According to r2SCAN+rVV10, rubidium gallium sulfide (RbGaS2) [C2/c, No. 15] has a rms displacement at 298 K (S, a) of 0.122 Å, a rms displacement at 298 K (S, b) of 0.122 Å and a rms displacement at 298 K (S, c) of 0.116 Å.

According to r2SCAN+rVV10, Fe(C4H4N8)(SCN)2·2H2O [P-1] has a rms displacement at 298 K (Fe, a) of 0.102 Å, a rms displacement at 298 K (Fe, b) of 0.109 Å, a rms displacement at 298 K (Fe, c) of 0.097 Å, a rms displacement at 298 K (C, a) of 0.118 Å, a rms displacement at 298 K (C, b) of 0.134 Å and a rms displacement at 298 K (C, c) of 0.122 Å.

At the r2SCAN meta-GGA level, YBi2O4Br [P4/mmm] shows a rms displacement at 298 K (Y, c) of 0.088 Å, a rms displacement at 298 K (Y, perpendicular to c) of 0.070 Å, a rms displacement at 298 K (Bi, c) of 0.077 Å, a rms displacement at 298 K (Bi, perpendicular to c) of 0.074 Å, a rms displacement at 298 K (O, c) of 0.095 Å and a rms displacement at 298 K (O, perpendicular to c) of 0.079 Å.

At the r2SCAN+rVV10 level, cesium bismuth zinc telluride (CsBiZnTe3) [Cmcm, No. 63] shows a rms displacement at 298 K (Cs, a) of 0.149 Å, a rms displacement at 298 K (Cs, b) of 0.146 Å, a rms displacement at 298 K (Cs, c) of 0.185 Å, a rms displacement at 298 K (Bi, a) of 0.114 Å, a rms displacement at 298 K (Bi, b) of 0.154 Å and a rms displacement at 298 K (Bi, c) of 0.113 Å.

According to r2SCAN meta-GGA, lanthanum erbium oxide (LaErO3) [Pnma, No. 62] has a rms displacement at 298 K (La, a) of 0.073 Å, a rms displacement at 298 K (La, b) of 0.088 Å, a rms displacement at 298 K (La, c) of 0.078 Å, a rms displacement at 298 K (Er, a) of 0.063 Å, a rms displacement at 298 K (Er, b) of 0.065 Å and a rms displacement at 298 K (Er, c) of 0.064 Å.

At the r2SCAN meta-GGA level, yttrium scandium nitride (YSc2N3) [P-3m1, No. 164] shows a rms displacement at 298 K (Y, c) of 0.058 Å, a rms displacement at 298 K (Y, perpendicular to c) of 0.052 Å, a rms displacement at 298 K (Sc, c) of 0.058 Å, a rms displacement at 298 K (Sc, perpendicular to c) of 0.062 Å, a rms displacement at 298 K (N, c) of 0.065 Å and a rms displacement at 298 K (N, perpendicular to c) of 0.065 Å.

At the r2SCAN meta-GGA level, K4Na2TeO6 [P21/c] shows a rms displacement at 298 K (Te, a) of 0.072 Å, a rms displacement at 298 K (Te, b) of 0.077 Å, a rms displacement at 298 K (Te, c) of 0.069 Å, a rms displacement at 298 K (O, a) of 0.104 Å, a rms displacement at 298 K (O, b) of 0.109 Å and a rms displacement at 298 K (O, c) of 0.099 Å.

According to r2SCAN meta-GGA, TlSb4F13 [I-4, No. 82] has a rms displacement at 298 K (Tl, c) of 0.163 Å, a rms displacement at 298 K (Tl, perpendicular to c) of 0.222 Å, a rms displacement at 298 K (Sb, c) of 0.149 Å, a rms displacement at 298 K (Sb, perpendicular to c) of 0.141 Å, a rms displacement at 298 K (F, c) of 0.175 Å and a rms displacement at 298 K (F, perpendicular to c) of 0.174 Å.

According to r2SCAN meta-GGA, scandium cobalt silicide (Sc2Co3Si) [P63/mmc, No. 194] has a rms displacement at 298 K (Sc, c) of 0.077 Å, a rms displacement at 298 K (Sc, perpendicular to c) of 0.077 Å, a rms displacement at 298 K (Co, c) of 0.068 Å, a rms displacement at 298 K (Co, perpendicular to c) of 0.072 Å, a rms displacement at 298 K (Si, c) of 0.074 Å and a rms displacement at 298 K (Si, perpendicular to c) of 0.072 Å.

According to r2SCAN+rVV10, cesium copper bromide (Cs2CuBr4) [Pnma, No. 62] has a rms displacement at 298 K (Cs, a) of 0.178 Å, a rms displacement at 298 K (Cs, b) of 0.232 Å, a rms displacement at 298 K (Cs, c) of 0.184 Å, a rms displacement at 298 K (Cu, a) of 0.161 Å, a rms displacement at 298 K (Cu, b) of 0.163 Å and a rms displacement at 298 K (Cu, c) of 0.166 Å.

At the r2SCAN meta-GGA level, NaKGeO3 [Pna21, No. 33] shows a rms displacement at 298 K (K, a) of 0.130 Å, a rms displacement at 298 K (K, b) of 0.118 Å, a rms displacement at 298 K (K, c) of 0.152 Å, a rms displacement at 298 K (Na, a) of 0.119 Å, a rms displacement at 298 K (Na, b) of 0.103 Å and a rms displacement at 298 K (Na, c) of 0.113 Å.

At the r2SCAN meta-GGA level, VSrHTeO6 [P21/c, No. 14] shows a rms displacement at 298 K (O, a) of 0.124 Å, a rms displacement at 298 K (O, b) of 0.115 Å and a rms displacement at 298 K (O, c) of 0.127 Å.

At the r2SCAN+U level, MgMo2O10P2 [P-1, No. 2] shows a rms displacement at 298 K (P, a) of 0.058 Å, a rms displacement at 298 K (P, b) of 0.062 Å, a rms displacement at 298 K (P, c) of 0.062 Å, a rms displacement at 298 K (O, a) of 0.086 Å, a rms displacement at 298 K (O, b) of 0.084 Å and a rms displacement at 298 K (O, c) of 0.086 Å.

At the r2SCAN meta-GGA level, rubidium rhodium fluoride (Rb2RhF6) [P-3m1, No. 164] shows a rms displacement at 298 K (Rb, c) of 0.149 Å, a rms displacement at 298 K (Rb, perpendicular to c) of 0.135 Å, a rms displacement at 298 K (Rh, c) of 0.117 Å, a rms displacement at 298 K (Rh, perpendicular to c) of 0.107 Å, a rms displacement at 298 K (F, c) of 0.156 Å and a rms displacement at 298 K (F, perpendicular to c) of 0.149 Å.

According to r2SCAN meta-GGA, TaMn2B4 [Immm] has a rms displacement at 298 K (Ta, a) of 0.039 Å, a rms displacement at 298 K (Ta, b) of 0.040 Å, a rms displacement at 298 K (Ta, c) of 0.043 Å, a rms displacement at 298 K (Mn, a) of 0.055 Å, a rms displacement at 298 K (Mn, b) of 0.054 Å and a rms displacement at 298 K (Mn, c) of 0.047 Å.

At the r2SCAN+U level, strontium magnesium cobalt oxide (Sr3MgCoO6) [C2/c, No. 15] shows a rms displacement at 298 K (Sr, a) of 0.072 Å, a rms displacement at 298 K (Sr, b) of 0.071 Å, a rms displacement at 298 K (Sr, c) of 0.072 Å, a rms displacement at 298 K (Mg, a) of 0.071 Å, a rms displacement at 298 K (Mg, b) of 0.078 Å and a rms displacement at 298 K (Mg, c) of 0.076 Å.

At the r2SCAN+rVV10 level, AlPoBr [P21/c, No. 14] shows a rms displacement at 298 K (Br, a) of 0.183 Å, a rms displacement at 298 K (Br, b) of 0.164 Å and a rms displacement at 298 K (Br, c) of 0.202 Å.

At the r2SCAN meta-GGA level, Ca2PN3 [Cmce] shows a rms displacement at 298 K (Ca, a) of 0.082 Å, a rms displacement at 298 K (Ca, b) of 0.076 Å, a rms displacement at 298 K (Ca, c) of 0.069 Å, a rms displacement at 298 K (P, a) of 0.054 Å, a rms displacement at 298 K (P, b) of 0.058 Å and a rms displacement at 298 K (P, c) of 0.054 Å.

According to r2SCAN meta-GGA, InCsP2O7 [P21/c, No. 14] has a rms displacement at 298 K (Cs, a) of 0.129 Å, a rms displacement at 298 K (Cs, b) of 0.146 Å, a rms displacement at 298 K (Cs, c) of 0.127 Å, a rms displacement at 298 K (In, a) of 0.076 Å, a rms displacement at 298 K (In, b) of 0.070 Å and a rms displacement at 298 K (In, c) of 0.079 Å.

At the r2SCAN+rVV10 level, BiTeSe [C2/m] shows a rms displacement at 298 K (Bi, a) of 0.140 Å, a rms displacement at 298 K (Bi, b) of 0.140 Å, a rms displacement at 298 K (Bi, c) of 0.144 Å, a rms displacement at 298 K (Te, a) of 0.134 Å, a rms displacement at 298 K (Te, b) of 0.125 Å and a rms displacement at 298 K (Te, c) of 0.128 Å.

According to r2SCAN meta-GGA, MgCd2O3 [P-3m1] has a rms displacement at 298 K (Mg, c) of 0.074 Å, a rms displacement at 298 K (Mg, perpendicular to c) of 0.078 Å, a rms displacement at 298 K (Cd, c) of 0.072 Å, a rms displacement at 298 K (Cd, perpendicular to c) of 0.073 Å, a rms displacement at 298 K (O, c) of 0.079 Å and a rms displacement at 298 K (O, perpendicular to c) of 0.080 Å.

At the r2SCAN meta-GGA level, Nb5Ge3 [I4/mcm] shows a rms displacement at 298 K (Nb, c) of 0.065 Å, a rms displacement at 298 K (Nb, perpendicular to c) of 0.059 Å, a rms displacement at 298 K (Ge, c) of 0.075 Å and a rms displacement at 298 K (Ge, perpendicular to c) of 0.062 Å.

According to r2SCAN meta-GGA, Zr2FeNiSb2 [R3m] has a rms displacement at 298 K (Zr, c) of 0.063 Å, a rms displacement at 298 K (Zr, perpendicular to c) of 0.064 Å, a rms displacement at 298 K (Fe, c) of 0.064 Å, a rms displacement at 298 K (Fe, perpendicular to c) of 0.060 Å, a rms displacement at 298 K (Ni, c) of 0.067 Å and a rms displacement at 298 K (Ni, perpendicular to c) of 0.071 Å.

According to r2SCAN meta-GGA, SnHf2C MAX phase [P63/mmc, No. 194] has a rms displacement at 298 K (Hf, c) of 0.054 Å, a rms displacement at 298 K (Hf, perpendicular to c) of 0.057 Å, a rms displacement at 298 K (Sn, c) of 0.059 Å, a rms displacement at 298 K (Sn, perpendicular to c) of 0.089 Å, a rms displacement at 298 K (C, c) of 0.069 Å and a rms displacement at 298 K (C, perpendicular to c) of 0.063 Å.